Simulation summary

Compound; Case; Method; Remark; Shortest bond length Si-N [Å]; Longest bond length Si-N [Å]; Bond length Si-F (to the adsorbate) [Å]
NH2/NH-terminated β-Si3N4(0001) with 6.0 NH2 nm⁻² and 6.0 NH nm⁻²; "surface Si atom (bonded to 3 N, and to F of the adsorbate; 1.5 Å below the adsorbate-free surface's top heavy atom) beside reacted F2 (split into FH2N (with NH2 from the slab, with no bond to the surface) and F (on Si)), coverage 0.67 per nm²"; r2SCAN+rVV10; other products may be lower; 1.70; 1.72; 1.61